Compound, Symmetry, Method, Result
Al₄RhCu₃, No. 229, PBEsol, calculated energy band gap 0.00 eV
ordered Mg₀.₅Zn₀.₅S, No. 122, OFR2, relative energy vs. the R3m polymorph -6.53 meV/atom
Al₄GaInP₂As₄, No. 8, PBEsol, enthalpy of formation -0.40 eV atom⁻¹
Pt₃PdTi₄Ge₄, No. 215, HSE06, unit-cell parameter a 5.923 Å; ρ 9.382 g/cm^3; ⟨d_NN⟩ 2.559 Å
In2GaAlSb2AsP, Cm, HSE06, calculated energy band gap 0.98 eV
MgY3O, Pm-3m, SCAN+rVV10, average volume per atom 22.3 Å³/atom
AgRbS, No. 129, PBEsol, K_0 31 GPa
Li₇O₂I₃, No. 139, MACE-MPA-0 (machine-learned potential), K_0 11 GPa